Calculated properties

## PtRu (space group P4/nmm)
PET-OMAD-S (machine-learned potential) results
Voigt–Reuss–Hill shear modulus: 133.7 GPa
Young's modulus (Voigt–Reuss–Hill average): 347.1 GPa
c11: 543.0 GPa
c12: 132.4 GPa
c13: 200.2 GPa
c33: 431.2 GPa

## AgPtRuTi (space group Pmmm)
MACE-MPA-0 (machine-learned potential) results
Voigt–Reuss–Hill shear modulus: 74.56 GPa
Young's modulus (Voigt–Reuss–Hill average): 197.7 GPa
Poisson's ratio (Voigt–Reuss–Hill average): 0.326
speed of sound (longitudinal, polycrystalline): 4.857 km/s
vt (polycrystal): 2.470 km/s
Debye temperature ΘD from the average sound velocity: 331.6 K

## CdIn6Y3Zn2 (space group C2/m)
MACE-MPA-0 (machine-learned potential) results
Voigt–Reuss–Hill shear modulus: 34.06 GPa
Young's modulus (Voigt–Reuss–Hill average): 84.77 GPa
Γ-point frequency of the computational cell's topmost phonon branch: 167.2 cm-1
energy relative to the composition-weighted average of YZnIn2 and YCdIn2 in their P4/mmm forms: 2.365 meV/atom
Poisson's ratio (Voigt–Reuss–Hill average): 0.244
speed of sound (longitudinal, polycrystalline): 3.789 km/s

## Fe2Ir3RhTa2 (space group Fmmm)
MACE-MPA-0 (machine-learned potential) results
Voigt–Reuss–Hill shear modulus: 139.7 GPa
Young's modulus (Voigt–Reuss–Hill average): 359.0 GPa
Poisson's ratio (Voigt–Reuss–Hill average): 0.285
speed of sound (longitudinal, polycrystalline): 5.284 km/s
vt (polycrystal): 2.899 km/s
Debye temperature ΘD from the average sound velocity: 395.6 K

## CeGeLi (space group P63/mmc)
PET-OMat-S (machine-learned potential) results
Voigt–Reuss–Hill shear modulus: 39.06 GPa
Young's modulus (Voigt–Reuss–Hill average): 91.49 GPa
Poisson's ratio (Voigt–Reuss–Hill average): 0.171
speed of sound (longitudinal, polycrystalline): 4.205 km/s
vt (polycrystal): 2.648 km/s
Debye temperature ΘD from the average sound velocity: 310.5 K

## BiOPSr4 (space group I4mm)
PBEsol results
Voigt–Reuss–Hill shear modulus: 28.48 GPa
Young's modulus (Voigt–Reuss–Hill average): 70.35 GPa
c11: 87.63 GPa
c12: 27.85 GPa
c13: 22.70 GPa

## ZrV5N6 (space group P-3m1)
PET-OMAD-S (machine-learned potential) results
Voigt–Reuss–Hill shear modulus: 122.1 GPa
Young's modulus (Voigt–Reuss–Hill average): 321.5 GPa
c11: 435.6 GPa
c12: 188.9 GPa
c13: 245.5 GPa
c33: 396.1 GPa

## LiAgCu (space group P3m1)
SevenNet-l3i5 (machine-learned potential) results
Voigt–Reuss–Hill shear modulus: 22.44 GPa
Young's modulus (Voigt–Reuss–Hill average): 60.92 GPa
c11: 127.5 GPa
c12: 67.26 GPa
c13: 41.35 GPa
c33: 99.83 GPa

## CoInIrSc (space group F-43m)
PET-OMat-S (machine-learned potential) results
Voigt–Reuss–Hill shear modulus: 63.18 GPa
Young's modulus (Voigt–Reuss–Hill average): 166.6 GPa
c11: 211.8 GPa
c12: 123.5 GPa
c44: 80.30 GPa
Poisson's ratio (Voigt–Reuss–Hill average): 0.319

## KLiSbTl (space group R3m)
AM05 results
Voigt–Reuss–Hill shear modulus: 8.49 GPa
Young's modulus (Voigt–Reuss–Hill average): 21.66 GPa
c11: 37.34 GPa
c12: 12.78 GPa
c13: 9.55 GPa

## Ba5Ca3Cd2 (space group P1)
MACE-MPA-0 (machine-learned potential) results
Voigt–Reuss–Hill shear modulus: 6.82 GPa
Young's modulus (Voigt–Reuss–Hill average): 17.47 GPa
Γ-point frequency of the computational cell's topmost phonon branch: 111.8 cm-1
energy relative to the composition-weighted average of Ca4Cd and Ba4Cd in their I4/m forms: 25.75 meV/atom
Poisson's ratio (Voigt–Reuss–Hill average): 0.280
speed of sound (longitudinal, polycrystalline): 2.463 km/s

## BaCuGe3 (space group I4mm)
PET-OMat-S (machine-learned potential) results
Voigt–Reuss–Hill shear modulus: 28.27 GPa
Young's modulus (Voigt–Reuss–Hill average): 73.04 GPa
c11: 85.38 GPa
c12: 52.97 GPa
c13: 40.48 GPa
c33: 87.72 GPa